DFT results

| formula | symmetry | system | functional | remark | result |
|---|---|---|---|---|---|
| BN | F-43m | C on N's site, net spin 1 μB at charge 0 and 0 μB at charge -1 | HISS | such values missed their lab check | emission width at 0 K (electron capture at charge 0) 0.93 eV |
| monoclinic HfO2 | P21/c, monoclinic | Sn–Ta defect pair (Sn(Hf)–Ta(Hf)), spin state with total moment 1 μB for defect charge -2 and 2 μB for defect charge -3 | r2SCAN | the pair isn't bound at some charges; one charge would lose its carrier to a band; the host also self-traps holes; such values missed their lab check | emission width at 0 K (hole capture at charge -3) 0.48 eV |
| wurtzite AlN | - | Hf–vacancy defect pair (Hf(Al)–Vac(N)), spin state with total moment 1 μB for defect charge +1 and 2 μB for defect charge 0 | HSE06 | such values missed their lab check | emission width at 0 K (electron capture at charge +1) 0.50 eV; emission width at 0 K (hole capture at charge 0) 0.50 eV |
| 4H-SiC | - | C–Cl defect pair (C(Si)–Cl(C)), hexagonal C site plus cubic (k) Si site, M(q = 0) = 1 μ_B, M(q = -1) = 0 μ_B | DD-r²SCAN | the same atoms are lower as another defect; depends on the cell's size; such values missed their lab check | emission width at 0 K (hole capture at charge -1) 0.50 eV |
| cubic Y2O3 | - | Ni replacing Y, Y site with O coordination number 6 and average bond distance 2.28 Å, supercell moment 1 μB for charge -2, 0 μB for charge -3, metastable atomic arrangement for charge -3 | r2SCAN | it has rearranged away from the named sites; a lower electronic state was found; the host also self-traps holes; such values missed their lab check | emission width at 0 K (hole capture at charge -3) 0.44 eV |
| zinc-blende BAs | - | As on the B site, spin state with total moment 1 μB for defect charge +1 and 0 μB for defect charge 0 | HISS | such values missed their lab check | emission width at 0 K (electron capture at charge +1) 0.10 eV; emission width at 0 K (hole capture at charge 0) 0.11 eV |
| C | Fd-3m | N on C's site, net spin 0 μB at charge +1 and 1 μB at charge 0 | r2SCAN | such values missed their lab check | emission width at 0 K (hole capture at charge 0) 0.53 eV |
| rutile TiO2 | - | Cr replacing Ti, spin state with total moment 1 μB for defect charge +1 and 2 μB for defect charge 0 | HSE06 | depends on the cell's size; such values missed their lab check | emission width at 0 K (electron capture at charge +1) 0.50 eV |